Simulation summary

crystal  symmetry  functional  result  experimental value
hexagonal PtAg  No. 187  r²SCAN  density 15.66 g/cm³; energy above competing phases 11 meV/atom; cohesive energy 4.35 eV/atom; states at Fermi level 0.39 per eV per atom  -
monoclinic Lu₃TaNb₂O₁₂  No. 15  r²SCAN  density 8.44 g/cm³; energy above competing phases 1 meV/atom; cohesive energy 7.23 eV/atom  -
rhombohedral CaHg₂O₂  No. 166  r²SCAN  density 8.02 g/cm³; cohesive energy 3.24 eV/atom  -
tetragonal Cr₅Ge₃  No. 140  r²SCAN  density 6.74 g/cm³; energy above competing phases -12 meV/atom; cohesive energy 3.65 eV/atom; states at Fermi level 0.62 per eV per atom  -
cubic Ti₁₂Ir₂PtSi  No. 202  r²SCAN  density 7.82 g/cm³; energy above competing phases 13 meV/atom; cohesive energy 5.65 eV/atom; states at Fermi level 0.90 per eV per atom  -
monoclinic GeAs₂Te₄  No. 12  r²SCAN+rVV10  density 6.06 g/cm³; energy above competing phases 15 meV/atom; cohesive energy 2.90 eV/atom  GeAs2Te4 (trigonal, R-3m): density 6.26 g/cm³ (X-ray density)
orthorhombic HfZr₂N  No. 36  r²SCAN  density 8.71 g/cm³; energy above competing phases 14 meV/atom; states at Fermi level 0.60 per eV per atom  -
tetragonal Sr₃GeO₅  No. 130  r²SCAN  density 4.96 g/cm³; energy above competing phases 6 meV/atom; cohesive energy 5.40 eV/atom  -
trigonal BaSn₂Te₃  No. 164  r²SCAN+rVV10  density 5.89 g/cm³; energy above competing phases 62 meV/atom; cohesive energy 3.61 eV/atom  -
CaCo3Ti4O12  R3  r²SCAN+U  density 4.83 g/cm³; energy above competing phases 32 meV/atom  -
trigonal Tl₂SeO₃  No. 164  r²SCAN+rVV10  density 7.32 g/cm³; cohesive energy 3.55 eV/atom  -
TiNbO3N  P1  r²SCAN  density 5.48 g/cm³; cohesive energy 6.67 eV/atom  -
Li4VO4F  Cc  r²SCAN  density 2.44 g/cm³; energy above competing phases 41 meV/atom; cohesive energy 4.96 eV/atom  -
cubic LiHf₃N₄  No. 221  r²SCAN  density 11.26 g/cm³; energy above competing phases 41 meV/atom; cohesive energy 6.76 eV/atom; states at Fermi level 0.11 per eV per atom  -
rhombohedral LiFe₂Rh₃O₈  No. 166  r²SCAN+U  density 6.20 g/cm³; energy above competing phases 13 meV/atom  -
MgIn3SnP5  C2221  r²SCAN+rVV10  density 4.23 g/cm³; energy above competing phases 2 meV/atom; cohesive energy 3.47 eV/atom  -